Computed values

Ag$_{16}$Hg$_{7}$Ge$_{8}$NbS$_{32}$ in P1 by r2SCAN meta-GGA -> elastic shear modulus 13 GPa, tensile modulus 37 GPa
Y$_{5}$Sb$_{4}$S in C2/m by r2SCAN meta-GGA -> elastic shear modulus 43 GPa, tensile modulus 106 GPa
Pb5Zr4TiO15 in Cm by r2SCAN meta-GGA -> elastic shear modulus 53 GPa, tensile modulus 140 GPa
LiGaI$_{3}$ in P2$_{1}$/m by r²SCAN+rVV10 -> elastic shear modulus 9 GPa, tensile modulus 23 GPa
SrInAlSe$_{4}$ in P4/nbm by r²SCAN+rVV10 -> elastic shear modulus 19 GPa, tensile modulus 48 GPa
hexagonal osmium monoboride by r2SCAN meta-GGA -> elastic shear modulus 233 GPa, tensile modulus 578 GPa
ordered Mg$_{0.4}$Zn$_{0.6}$Se$_{0.2}$S$_{0.8}$ in I$\bar{4}$m2 by r²SCAN+rVV10 -> elastic shear modulus 27 GPa, tensile modulus 71 GPa
PbTi$_{2}$SnO$_{6}$ in Amm2 by r²SCAN+U -> elastic shear modulus 45 GPa, tensile modulus 111 GPa
NdGaSb2 in I-42d by r2SCAN meta-GGA -> elastic shear modulus 36 GPa, tensile modulus 91 GPa
Sc3C in R-3m by r²SCAN+rVV10 -> elastic shear modulus 34 GPa, tensile modulus 88 GPa
Zr5As2Te4 in R-3m by r²SCAN+D4 -> elastic shear modulus 31 GPa, tensile modulus 78 GPa
Zr₂PbN in P6₃/mmc, hexagonal by r2SCAN meta-GGA -> elastic shear modulus 62 GPa, tensile modulus 162 GPa
LiSrAl3N4 in P-1 by r2SCAN meta-GGA -> elastic shear modulus 99 GPa, tensile modulus 239 GPa
TiAl$_{2}$Si in I$\bar{4}$m2 by r2SCAN meta-GGA -> elastic shear modulus 103 GPa, tensile modulus 244 GPa
Sr$_{8}$BeMn$_{3}$Ge$_{8}$O$_{4}$S$_{24}$ in I$\bar{4}$ by r2SCAN meta-GGA -> elastic shear modulus 22 GPa, tensile modulus 57 GPa
BaInBi in Pnma by r²SCAN+rVV10 -> elastic shear modulus 12 GPa, tensile modulus 32 GPa
Cu2HfSn in P63/mmc by r2SCAN meta-GGA -> elastic shear modulus 52 GPa, tensile modulus 139 GPa
Pt$_{7}$In in Fm$\bar{3}$m by r2SCAN meta-GGA -> elastic shear modulus 55 GPa, tensile modulus 154 GPa
ZrBeB in P-6m2 by r2SCAN meta-GGA -> elastic shear modulus 162 GPa, tensile modulus 372 GPa
Ti$_{8}$C$_{3}$N in R$\bar{3}$m by r2SCAN meta-GGA -> elastic shear modulus 67 GPa, tensile modulus 175 GPa
BaPd$_{3}$Al$_{2}$ in P6/mmm by r2SCAN meta-GGA -> elastic shear modulus 42 GPa, tensile modulus 111 GPa
Gd2Hf2O7 in Fd-3m by r2SCAN meta-GGA -> elastic shear modulus 101 GPa, tensile modulus 257 GPa
NbPt in Pmma by GGA-PBEsol -> elastic shear modulus 121 GPa, tensile modulus 313 GPa
Ni13Ir3 in Amm2 by r2SCAN meta-GGA -> elastic shear modulus 109 GPa, tensile modulus 282 GPa
Ca2Pd2Bi in Immm by r²SCAN+rVV10 -> elastic shear modulus 25 GPa, tensile modulus 66 GPa
Fe$_{4}$CoAl$_{2}$ in R$\bar{3}$m by r2SCAN meta-GGA -> elastic shear modulus 80 GPa, tensile modulus 205 GPa
Ni3Pt4 in I4/mmm by r2SCAN meta-GGA -> elastic shear modulus 100 GPa, tensile modulus 263 GPa
Y$_{2}$MgBe$_{2}$Si$_{2}$O$_{10}$ in P2$_{1}$/c by r2SCAN meta-GGA -> elastic shear modulus 99 GPa, tensile modulus 247 GPa
N2S4O2 in P-1 by r²SCAN+rVV10 -> elastic shear modulus 7 GPa, tensile modulus 18 GPa
Hf$_{4}$ZnN$_{2}$ in P6$_{3}$/mmc by r2SCAN meta-GGA -> elastic shear modulus 97 GPa, tensile modulus 245 GPa
Zr$_{2}$Ni$_{3}$Si$_{4}$ in Cmce by GGA-PBEsol -> elastic shear modulus 103 GPa, tensile modulus 262 GPa
Sc$_{3}$Cu in Pnma by r2SCAN meta-GGA -> elastic shear modulus 37 GPa, tensile modulus 92 GPa